First-principles data

Compound & Case & Functional & Remark & Result \\
\hline
WS2 (tungsten disulphide) & primary knock-on tungsten atom, 2H, struck atom bonded to 6 S, 150-atom supercell, T = 0 K, r2SCAN+rVV10 lattice, kick direction near 3° off [10-10], 65° from pointing at a bonded neighbour, straight-line path 1.4 Å from the W atom 2.8 Å in front, one run after a 35.7 eV kick & HSE06 on r2SCAN geometries & not checked against measurements & trajectory's peak potential energy above that of the defect-free crystal 29.68 eV \\
InGaAs2 & recoiling Ga atom, CuAu-ordered zinc blende structure, bonded to 4 As, 144-atom cell at 0 K, kicked about 3° off [111], 5° from pointing at a bonded neighbour, on a line that passes 0.2 Å from the As atom 2.5 Å ahead, one trajectory after a recoil of 13.1 eV & r2SCAN molecular dynamics & - & potential energy relative to the perfect crystal at 57.5 fs 4.49 eV; potential energy relative to the perfect crystal at 87.9 fs 8.38 eV; potential energy relative to the perfect crystal at 131 fs 9.28 eV; potential energy relative to the perfect crystal at 196.89 fs 10.19 eV; potential energy relative to the perfect crystal at 294.39 fs 9.24 eV; potential energy relative to the perfect crystal at 436.89 fs 8.79 eV \\